Crystal, System, Theory, Remark, Result
CH₂CH(C)O adsorbed on the Mo(111) surface, -, rev-vdW-DF2, this method missed its lab check, "formation energy relative to CH₄(g), H₂O(g) and H₂(g) 1.73 eV"
Cl_i in low-density a-InGaZnO₄ (ρ = 5.24 g/cm³), "relative to ½Cl₂ with EF at the conduction band minimum, for a site whose q = -1 configuration is chloride, Cl bridging Zn at 2.40 Å and In at 2.66 Å", HISS, a learned potential made the glass; not checked against measurements; one site in one model, energy required to form the defect in charge state -1 -1.99 eV
CF₂C(O)CC(CF₃)O adsorbed on the Ir(211) surface, -, rev-vdW-DF2, this method missed its lab check, "E_f (vs. H₂O(g), CH₄(g), HF(g), H₂(g)) 8.24 eV"
Cl on O's site in amorphous In-Zn oxide (In:Zn = 1:3), "at an O site originally bonded to In at 2.08 Å, In at 2.11 Å, Zn at 2.15 Å, In at 2.35 Å, Fermi level at the conduction band minimum, against ½Cl2 and ½O2", HISS, a learned potential made the glass; not checked against measurements; one site in one model, energy required to form the defect in charge state +1 1.76 eV
CH₃C(CH₂)CH₂/β-Mo₂N(001) (mixed Mo/N termination), -, optB88-vdW//rev-vdW-DF2, the same calculation in rev-vdW-DF2 missed its lab check, formation energy referenced to gas-phase CH₄ and H₂ 1.89 eV
N on O's site in amorphous In-Ga-Zn oxide (In:Ga:Zn = 2:2:1), "at an O site originally bonded to Ga at 1.82 Å, Ga at 1.86 Å, Zn at 1.95 Å, Fermi level at the conduction band minimum, against ½N2 and ½O2", HISS, "a learned potential made the glass; not checked against measurements, and a related check on crystals missed; a single hole may be bound too weakly; one site in one model", energy required to form the defect in charge state 0 4.52 eV
an O vacancy near the interface of monoclinic ZrO2(001) on amorphous SiO2, "1.5 Å into the monoclinic ZrO2 from interface 1, at a site bonded to 3 Zr, Fermi level at the VBM of monoclinic ZrO2, against O2 molecules", r2SCAN, one site in one model; not checked against measurements, formation energy of the +1 charge state 3.51 eV; formation energy of the 0 charge state 6.81 eV; formation energy of the -1 charge state 10.98 eV; formation energy of the -2 charge state 15.66 eV
Si(CH3)(OC(CH3)(CHC(CH3)(O))) adsorbed on Cu(111), -, rev-vdW-DF2, this method missed its lab check, "E_f (vs. CH₄(g), SiH₄(g), H₂O(g), H₂(g)) 4.49 eV"
"F_i defect in amorphous In-Ga-Zn oxide, cation ratio In:Ga:Zn = 1:2:1", "fluoride site in the -1 state, F bound to 2 Ga (1.94, 2.03 Å), EF at the CB edge, ref. ½F₂", HSE06, a learned potential made the glass; not checked against measurements; one site in one model, energy required to form the defect in charge state -1 -3.68 eV
an O vacancy near the interface of Al2O3 on 4H-SiC(0001), "3.4 Å into the amorphous Al2O3 from interface 1, the Si face, (0001), of 4H-SiC against Al2O3, at a site bonded to 3 Al, Fermi level at the VBM of 4H-SiC, against O2 molecules", HSE06, one site in one model; not checked against measurements, formation energy of the 0 charge state 6.75 eV
Al(CH₃)F on Al/Ni-terminated NiAl(110), -, RPBE//rev-vdW-DF2, the same calculation in rev-vdW-DF2 missed its lab check, "energy of formation from Al(s), CH₄(g), HF(g) and H₂(g) -1.48 eV"
Ti(cyclo[CCHCHCHCH])Cp adsorbed on Si-terminated C54-TiSi2(111), -, rev-vdW-DF2, this method missed its lab check, "formation energy relative to Ti(s), CH₄(g) and H₂(g) 8.81 eV"